Calculated properties

Within r2SCAN meta-GGA, NiReO₄ [P2/c, #13] is found to have a total magnetic moment per atom of 0.17 Bohr magnetons per atom. Within rev-vdW-DF2, TlBiO₂ [P4mm, #99] is found to have a total magnetic moment per atom of 0.00 Bohr magnetons per atom. PbP [Fm-3m, #225] was studied in r2SCAN meta-GGA, where its total magnetic moment per atom equals 0.00 Bohr magnetons per atom. ZnAl₂Si₄P₂S [R3m, #160] was studied in r2SCAN meta-GGA, where its total magnetic moment per atom equals 0.00 Bohr magnetons per atom. Within r2SCAN meta-GGA, Sc₂Ti₃Sn₃ [P6₃/mcm, #193] is found to have a total magnetic moment per atom of 0.00 Bohr magnetons per atom. Ta₂W₂O₁₁ [C2, #5] was studied in r2SCAN+U, where its total magnetic moment per atom equals 0.00 Bohr magnetons per atom. Within HSE06 hybrid DFT, Be₅CN₂ [I-4m2, #119] is found to have a total magnetic moment per atom of 0.00 Bohr magnetons per atom. PbPtO₂ [Cmcm, #63] was studied in r2SCAN meta-GGA, where its total magnetic moment per atom equals 0.00 Bohr magnetons per atom. Within r2SCAN+U, Mg₁₇CoO₁₈ [P-3m1, #164] (remark: the magnetic order is undecided) is found to have a total magnetic moment per atom of 0.08 Bohr magnetons per atom. Within r2SCAN+U, Li₂CrW₂O₈ [P-1, #2] (remark: the magnetic order is undecided) is found to have a total magnetic moment per atom of 0.31 Bohr magnetons per atom. monoclinic MnSb₂S₄ [C2/m, #12] was studied in r2SCAN+rVV10, where its total magnetic moment per atom equals 0.00 Bohr magnetons per atom. Zr₃N₂ [R-3c, #167] was studied in r2SCAN meta-GGA, where its total magnetic moment per atom equals 0.00 Bohr magnetons per atom. TbCu4Au [F-43m] was studied in r2SCAN meta-GGA (remark: 4f moments left out), where its total magnetic moment per atom equals 0.00 Bohr magnetons per atom. Within r2SCAN meta-GGA, ordered Mg₀.₂₅Zn₀.₇₅S [P-43m, #215] is found to have a total magnetic moment per atom of 0.00 Bohr magnetons per atom. Within r2SCANh, Cs₇Lu₃Ga₄HfO₁₆ [P-4, #81] is found to have a total magnetic moment per atom of 0.00 Bohr magnetons per atom. Within r2SCANh, BaSrZr₂SeS₅ [P2₁/m, #11] is found to have a total magnetic moment per atom of 0.00 Bohr magnetons per atom.